compound	system	theory	remark	E_seg,min (from a bulk Cu substitutional site, negative if bound) [eV]
tantalum at the Σ13 (431)[-111] symmetric tilt boundary of face-centered cubic Cu	1 solute atom per 0.98 nm²	DFT (PBEsol)	the same calculation in r2SCAN missed its lab check	-0.82